First-principles data

GGA-PBE gives BiRuO3 (R3c, rhombohedral) (-3.6% biaxial strain parallel to (0001)) a strain perpendicular to the (0001) plane of 10.17 %.

PBE0@PBE gives Na2GeS3 (Cmc21, orthorhombic) (at the lattice parameters of Ag2GeS3) a calculated direct band gap of 4.151 eV.

MACE-MPA-0 (machine-learned potential) gives zinc-blende CdO a GH of 17.81 GPa, a Young's modulus (Voigt–Reuss–Hill average) of 50.08 GPa, a C11 of 100.0 GPa, a C12 of 83.82 GPa and a C44 of 29.97 GPa.

GGA-PBE predicts that HfSn3O8 (R-3m, rhombohedral) has a D_calc of 5.891 g/cm3, an average nearest-neighbor distance of 2.124 Å, a lattice parameter along the a axis of 6.399 Å, a unit cell dimension c of 15.80 Å and an average distance from the O site to its 3 nearest neighbors of 2.125 Å.